formula	symmetry	system	method	remark	result
Fr₂LiInCl₆	Fm3̄m, No. 225	neutral vacancy on the Li sublattice, simulation box of 40 atoms	DD-r2SCANH	doubtful	total spin moment per cell 1 μ_B
SrMg₂H₆	P4/mmm, No. 123	-	HSE	-	calculated largest E_g near the Fermi energy 3.763 eV; calculated energy gap between occupied and unoccupied states 3.763 eV
Mg₃Y₃PdAuCu	P3, No. 143	neutral Y interstitial, simulation box of 27 atoms	r2SCAN+SOC	doubtful: a label or description may not fit the structure that was computed	electronic density of states near the Fermi level (within about 0.4 eV) 0.641 states/eV per atom
MnGaAlO₄	Cmcm, No. 63	neutral vacancy on the Al sublattice, simulation box of 28 atoms	r²SCAN	not the ground state	total spin moment per cell 17 μ_B; maximum local spin moment 3.841 μ_B